PBEsol on r2SCAN geometries predicts that V in solid solution in AlOs [Pm-3m, #221] (rich limits from the elemental reference phases or the onset of spontaneous vacancy formation, neglecting secondary compound phases) (remark: the same calculation in r2SCAN missed its lab check; this route is in doubt) has a Q (V_Os mechanism, equilibrium, Os-rich, from the most stable site) of 5.26 eV, an equilibrium activation energy for diffusion by the Al vacancy mechanism, relative to its most stable site (Os-rich limit) of 6.95 eV, an equilibrium activation energy for diffusion by the Os vacancy mechanism, relative to its most stable site (Al-rich limit) of 3.14 eV and a Q (V_Al mechanism, equilibrium, Al-rich, from the most stable site) of 7.66 eV.